compound, space group, method, electron effective mass [m0]
orthorhombic PbLaAuSeTe2, Cmcm, DFT (r2SCAN), 0.25